Calculated properties

Within r²SCAN, mullite-type Al2Ga2Bi2O9 is found to have a modulus of the gallium nuclear quadrupole coupling e²Qq/h of 16.0 MHz, a position of the highest-frequency peak in the gallium NQR spectrum of 8.30 MHz, an electric field gradient Vzz at Al of -1.68 ×10²¹ V/m², a ηQ(Al) of 0.21, a modulus of the aluminum nuclear quadrupole coupling e²Qq/h of 5.96 MHz and a position of the highest-frequency peak in the aluminum NQR spectrum of 1.77 MHz.
Within r²SCAN, orthorhombic NiSr2B10 in Pbam is found to have a modulus of the nickel nuclear quadrupole coupling e²Qq/h of 31.1 MHz and a position of the highest-frequency peak in the nickel NQR spectrum of 15.8 MHz.
Within r²SCAN, monoclinic Co2MgLa8 in C2/m is found to have a modulus of the cobalt nuclear quadrupole coupling e²Qq/h of 62.9 MHz and a position of the highest-frequency peak in the cobalt NQR spectrum of 13.0 MHz.
Within r²SCAN, tetragonal Pa2BaCs2O7 in I4/mmm is found to have a modulus of the barium nuclear quadrupole coupling e²Qq/h of 7.33 MHz, a position of the highest-frequency peak in the barium NQR spectrum of 3.66 MHz, an electric field gradient Vzz at Pa of -0.97 ×10²¹ V/m² and a ηQ(Pa) of 0.00.
orthorhombic PdCaBa2 in Pnna was studied in r²SCAN, where its modulus of the calcium nuclear quadrupole coupling e²Qq/h equals 3.07 MHz, its position of the highest-frequency peak in the calcium NQR spectrum equals 0.657 MHz, its electric field gradient Vzz at Pd equals 2.38 ×10²¹ V/m², its ηQ(Pd) equals 0.49, its modulus of the palladium nuclear quadrupole coupling e²Qq/h equals 38.0 MHz and its position of the highest-frequency peak in the palladium NQR spectrum equals 10.9 MHz.
Within r²SCAN+rVV10, monoclinic Bi2LaCs3Se6 in C2/m is found to have a modulus of the bismuth nuclear quadrupole coupling e²Qq/h of 25.9 MHz and a position of the highest-frequency peak in the bismuth NQR spectrum of 4.31 MHz.
Ca2Pt4CuGe3 in P-4m2 was studied in r²SCAN, where its modulus of the copper nuclear quadrupole coupling e²Qq/h equals 0.903 MHz and its position of the highest-frequency peak in the copper NQR spectrum equals 0.451 MHz.
TaPt9Zn2 in P4/mmm was studied in r²SCAN, where its modulus of the zinc nuclear quadrupole coupling e²Qq/h equals 1.32 MHz and its position of the highest-frequency peak in the zinc NQR spectrum equals 0.395 MHz.
Within r²SCAN+U, Ba2CaCuGa2F14 in C2/c is found to have a modulus of the calcium nuclear quadrupole coupling e²Qq/h of 2.34 MHz, a position of the highest-frequency peak in the calcium NQR spectrum of 0.463 MHz, an electric field gradient Vzz at Cu of -20.9 ×10²¹ V/m², a ηQ(Cu) of 0.77, a modulus of the copper nuclear quadrupole coupling e²Qq/h of 111 MHz and a position of the highest-frequency peak in the copper NQR spectrum of 60.7 MHz.
monoclinic CoCuS4 in P2/m was studied in r²SCAN, where its modulus of the cobalt nuclear quadrupole coupling e²Qq/h equals 11.0 MHz and its position of the highest-frequency peak in the cobalt NQR spectrum equals 2.28 MHz.
Within r²SCAN+rVV10, hexagonal Co2SbTe2 in P63/mmc is found to have a modulus of the antimony nuclear quadrupole coupling e²Qq/h of 214 MHz, a position of the highest-frequency peak in the antimony NQR spectrum of 64.3 MHz, an electric field gradient Vzz at Te of -4.62 ×10²¹ V/m² and a ηQ(Te) of 0.00.
Within r²SCAN+U, monoclinic NiZnBi2O6 in P21/c is found to have a modulus of the zinc nuclear quadrupole coupling e²Qq/h of 9.61 MHz, a position of the highest-frequency peak in the zinc NQR spectrum of 2.78 MHz, an electric field gradient Vzz at Ni of 1.88 ×10²¹ V/m², a ηQ(Ni) of 0.47, a modulus of the nickel nuclear quadrupole coupling e²Qq/h of 7.37 MHz and a position of the highest-frequency peak in the nickel NQR spectrum of 3.82 MHz.
tetragonal CoBaF4 in I4/mcm was studied in r²SCAN+U, where its modulus of the cobalt nuclear quadrupole coupling e²Qq/h equals 57.0 MHz, its position of the highest-frequency peak in the cobalt NQR spectrum equals 11.2 MHz, its electric field gradient Vzz at F equals 5.90 ×10²¹ V/m² and its ηQ(F) equals 0.32.
tetragonal Ga2ZnSc2 in P4/mbm was studied in r²SCAN, where its modulus of the zinc nuclear quadrupole coupling e²Qq/h equals 0.616 MHz, its position of the highest-frequency peak in the zinc NQR spectrum equals 0.185 MHz, its electric field gradient Vzz at Ga equals -9.03 ×10²¹ V/m², its ηQ(Ga) equals 0.40, its modulus of the gallium nuclear quadrupole coupling e²Qq/h equals 37.3 MHz and its position of the highest-frequency peak in the gallium NQR spectrum equals 19.2 MHz.
Within r²SCAN+rVV10, orthorhombic GaScCs2Te4 in Fddd is found to have a modulus of the scandium nuclear quadrupole coupling e²Qq/h of 2.44 MHz, a position of the highest-frequency peak in the scandium NQR spectrum of 0.491 MHz, an electric field gradient Vzz at Ga of -1.51 ×10²¹ V/m², a ηQ(Ga) of 0.00, a modulus of the gallium nuclear quadrupole coupling e²Qq/h of 6.25 MHz and a position of the highest-frequency peak in the gallium NQR spectrum of 3.13 MHz.
Within r²SCAN+rVV10, monoclinic NiYSrTe3 in C2/m is found to have a modulus of the nickel nuclear quadrupole coupling e²Qq/h of 43.7 MHz and a position of the highest-frequency peak in the nickel NQR spectrum of 22.0 MHz.
Cs2Ce2CrSe6 in C2/m was studied in r²SCAN+rVV10, where its modulus of the chromium nuclear quadrupole coupling e²Qq/h equals 3.97 MHz and its position of the highest-frequency peak in the chromium NQR spectrum equals 2.03 MHz.
Within r²SCAN+rVV10, hexagonal Ba2Li2SbP in P-6m2 is found to have a modulus of the antimony nuclear quadrupole coupling e²Qq/h of 69.9 MHz, a position of the highest-frequency peak in the antimony NQR spectrum of 21.0 MHz, an electric field gradient Vzz at P of -0.62 ×10²¹ V/m² and a ηQ(P) of 0.00.
Within r²SCAN, Hf2ZrRhAu2Al3 in Amm2 is found to have a modulus of the zirconium nuclear quadrupole coupling e²Qq/h of 23.0 MHz, a position of the highest-frequency peak in the zirconium NQR spectrum of 6.38 MHz, an electric field gradient Vzz at Rh of -6.13 ×10²¹ V/m² and a ηQ(Rh) of 0.05.
Within r²SCAN, orthorhombic ThEuF6 in Cmme is found to have a modulus of the thorium nuclear quadrupole coupling e²Qq/h of 1335 MHz and a position of the highest-frequency peak in the thorium NQR spectrum of 390 MHz.
Within r²SCAN, YScCu2Ga2 in P-3m1 is found to have a modulus of the gallium nuclear quadrupole coupling e²Qq/h of 38.3 MHz and a position of the highest-frequency peak in the gallium NQR spectrum of 19.2 MHz.
La2Au6Ga in P-3m1 was studied in r²SCAN, where its modulus of the gallium nuclear quadrupole coupling e²Qq/h equals 5.34 MHz and its position of the highest-frequency peak in the gallium NQR spectrum equals 2.67 MHz.
Tl3TiOF5 in P1 was studied in r²SCAN, where its modulus of the oxygen nuclear quadrupole coupling e²Qq/h equals 1.37 MHz and its position of the highest-frequency peak in the oxygen NQR spectrum equals 0.394 MHz.
Within r²SCAN, tetragonal In6NiCa in P4/mmm is found to have a modulus of the nickel nuclear quadrupole coupling e²Qq/h of 2.97 MHz and a position of the highest-frequency peak in the nickel NQR spectrum of 1.49 MHz.
Within r²SCAN+rVV10, RbLiNpSe3 in Cmcm is found to have a modulus of the lithium nuclear quadrupole coupling e²Qq/h of 0.044 MHz and a position of the highest-frequency peak in the lithium NQR spectrum of 0.025 MHz.
Within r²SCAN+rVV10, orthorhombic TiMnRb2S4 in Fddd is found to have a modulus of the manganese nuclear quadrupole coupling e²Qq/h of 31.2 MHz, a position of the highest-frequency peak in the manganese NQR spectrum of 9.14 MHz, an electric field gradient Vzz at Ti of -2.26 ×10²¹ V/m², a ηQ(Ti) of 0.43, a modulus of the titanium nuclear quadrupole coupling e²Qq/h of 13.5 MHz and a position of the highest-frequency peak in the titanium NQR spectrum of 2.83 MHz.
Within r²SCAN, tetragonal Zn2Cu4NiMg in P4/mmm is found to have a modulus of the nickel nuclear quadrupole coupling e²Qq/h of 6.26 MHz, a position of the highest-frequency peak in the nickel NQR spectrum of 3.13 MHz, an electric field gradient Vzz at Cu of -2.08 ×10²¹ V/m², a ηQ(Cu) of 0.02, a modulus of the copper nuclear quadrupole coupling e²Qq/h of 11.1 MHz and a position of the highest-frequency peak in the copper NQR spectrum of 5.53 MHz.
Within r²SCAN, La2Mg17Ru4 in I-42m is found to have a modulus of the ruthenium nuclear quadrupole coupling e²Qq/h of 144 MHz and a position of the highest-frequency peak in the ruthenium NQR spectrum of 43.3 MHz.
tetragonal AgMnTi2 in P4/mmm was studied in r²SCAN, where its modulus of the manganese nuclear quadrupole coupling e²Qq/h equals 22.0 MHz, its position of the highest-frequency peak in the manganese NQR spectrum equals 6.60 MHz, its electric field gradient Vzz at Ag equals -4.67 ×10²¹ V/m² and its ηQ(Ag) equals 0.00.
Within r²SCAN+rVV10, trigonal Fr3IBr2 in P-3m1 is found to have a modulus of the bromine nuclear quadrupole coupling e²Qq/h of 3.64 MHz and a position of the highest-frequency peak in the bromine NQR spectrum of 1.82 MHz.
Within r²SCAN, monoclinic GaZn11La in C2/m is found to have a modulus of the gallium nuclear quadrupole coupling e²Qq/h of 13.6 MHz and a position of the highest-frequency peak in the gallium NQR spectrum of 7.03 MHz.
Within r²SCAN, monoclinic Gd6H2C3O in C2/m is found to have a modulus of the oxygen nuclear quadrupole coupling e²Qq/h of 0.693 MHz and a position of the highest-frequency peak in the oxygen NQR spectrum of 0.207 MHz.